Ba2Rh2Zn (Immm) by r2SCAN → volume 25 Å³/atom